crystal  symmetry  case  functional  remark  result  lab value
MgAu6In  P-6m2, No. 187  neutral interstitial O atom, 24-atom simulation cell  r2SCAN-L  -  average DOS within approximately ±0.4 eV of the Fermi level 0.287 states/eV per atom  -
Cs2NaVF6  R-3m  neutral V vacancy (site 2 of 2), 40-atom cell  PBEsol+DMFT  -  largest persistent d-electron local moment in the paramagnet 1.952 Bohr magnetons; maximum short-time (τ = 0) d-shell moment 2.109 Bohr magnetons  -
Ba3Zn4Si4  Immm, No. 71  neutral antisite Si on the Zn sublattice (4-fold site), relative to the pure elements, supercell of 33 atoms  PET-OMAD-S (machine-learned potential)  -  E_f 0.25 eV  -
HfGeN2O  Cc, No. 9  (0 1 0) face, film thickness 9.3 Å  HSE06  doubtful: the cells may differ in a second way, such as a distortion that only some of them made, so their differences needn't come from the stated change  calculated band gap E_g 2.71 eV  -
HfZrVS6  R3, No. 146  neutral Zr vacancy, 36-atom simulation cell  r2SCAN+D3(BJ)  -  average DOS within approximately ±0.4 eV of the Fermi level 0.159 states/eV per atom; total spin magnetic moment of the cell 0.000 Bohr magnetons; maximum local spin moment 0.000 Bohr magnetons  -
As2Se3 (arsenic triselenide)  C2/m, No. 12  -  r2SCAN+D3(BJ)  -  ΔH_f -0.12 eV per atom  As2Se3 (rhomb): formation enthalpy = -102.5 kJ/mol, or -0.2125 eV/atom (298 K)
PdGaO2  R-3m, No. 166  (11-20) face, film thickness 8.8 Å  PBEsol  -  E_surf 1.35 J/m^2  -
VCrRu10  P1, No. 1  -  SOGGA  -  cell volume per atom 13.0 Å3/atom  -
GeSi13  Imm2, No. 44  neutral Si vacancy (site 6 of 7), germanium-rich, 70 atoms/cell  optB88-vdW  doubtful: it includes the strain energy of another functional's geometry  E_f 2.97 eV  -
Ta4Mo  I4/m, No. 87  -  EAM (force field)  -  cell volume per atom 17.5 Å3/atom  -
RbLaTl2Br6  R3, No. 146  substitutional Cs on the Rb site, on 1 of 4 sublattice sites  SG4  -  energy of substitution -0.10 eV  -
Mg2YNi  Cmcm, No. 63  -  PBEsol  -  average DOS within approximately ±0.2 eV of the Fermi level 0.622 states/eV per atom; Hill-averaged shear modulus G_H 28.84 GPa; E_Hill 74.83 GPa; ν (Hill average) 0.297; longitudinal sound speed in the polycrystalline material 4.974 km s⁻¹; v_t (polycrystal) 2.671 km s⁻¹  -